Mg$_4$ZrN$_4$ in P$\bar{1}$ by r²SCAN + spin-orbit coupling => valence spin splitting 0.00 meV, valence spin splitting coefficient α 0.00 eV Å, conduction spin splitting 0.00 meV, conduction spin splitting coefficient α 0.00 eV Å
TiTaMo$_2$ in Fm$\bar{3}$m by r2SCAN (remark: metallic, and in good metals electrons carry most of the heat) => bulk over shear modulus 4.97, longitudinal sound speed 4.95 km/s, transverse sound speed 1.97 km/s, mean sound speed 2.24 km/s, Debye temperature 263 K, minimum lattice thermal conductivity 0.77 W/(m K)
Zr$_4$IrN$_2$ in Cmcm by r2SCAN => mean Bader basin volume (Zr) 13.8 Å³, mean Bader basin volume (Ir) 28.1 Å³, mean Bader basin volume (N) 13.1 Å³
BaMgAu$_4$Sn$_2$ in R$\bar{3}$m by r2SCAN => resistivity times mean free path along worst axis 41.9 ×10⁻¹⁶ Ω m²